DFT results

compound  space group  case  functional  remark  result
Hf₂V₂C₃  No. 12  Fᵢ center  r2SCAN  -  binding energy of one added F atom 2.68 eV; volume that one added F atom takes up 8.8 Å³; change of the cell's net moment with one F atom added 0.00 μB
Sc₁₁Ge₁₀  No. 139  Fᵢ center  r2SCAN  -  binding energy of one added F atom 3.53 eV; volume that one added F atom takes up 10.2 Å³; change of the cell's net moment with one F atom added 0.00 μB
Sr₄Zr₄O₁₁  No. 6  Fᵢ center  r2SCAN  may include the filling of a band, for that concentration alone, with the framework broken  binding energy of one added F atom 6.01 eV
ordered W₀.₆₈₇₅Mo₀.₃₁₂₅  No. 6  Fᵢ center  r2SCAN  -  binding energy of one added F atom -1.83 eV; volume that one added F atom takes up 10.9 Å³; change of the cell's net moment with one F atom added 0.00 μB
Sc₂Rh₆P  No. 225  Fᵢ center  PBEsol  -  binding energy of one added F atom 0.62 eV; volume that one added F atom takes up 8.8 Å³; change of the cell's net moment with one F atom added 0.00 μB
Ta₅Ge₃  No. 140  Fᵢ center  r2SCAN  -  binding energy of one added F atom 0.75 eV; volume that one added F atom takes up 11.7 Å³; change of the cell's net moment with one F atom added 0.00 μB
Sc2InN  P63/mmc  interstitial F  r2SCAN  -  binding energy of one added F atom 3.84 eV; volume that one added F atom takes up 10.2 Å³; change of the cell's net moment with one F atom added 0.00 μB
BaPtSi₂  No. 59  Fᵢ center  r2SCAN  -  binding energy of one added F atom 4.28 eV; volume that one added F atom takes up 8.2 Å³; change of the cell's net moment with one F atom added 0.00 μB
ordered Mg₀.₂₅Hg₀.₂₅Zn₀.₅Se  No. 121  Fᵢ center  r2SCAN+rVV10  may include the filling of a band  binding energy of one added F atom 1.96 eV
Zr₆C₃O₂  No. 12  Fᵢ center  r2SCAN  -  binding energy of one added F atom 3.68 eV; volume that one added F atom takes up 4.4 Å³; change of the cell's net moment with one F atom added 0.00 μB
Fe₅SiB₂  No. 140  Fᵢ center  r2SCAN  -  binding energy of one added F atom 0.07 eV; volume that one added F atom takes up 10.6 Å³; change of the cell's net moment with one F atom added 0.65 μB
BiIn3Te2  I4/mmm  interstitial F  r2SCAN+rVV10  -  binding energy of one added F atom 2.50 eV; volume that one added F atom takes up 19.1 Å³; change of the cell's net moment with one F atom added 0.00 μB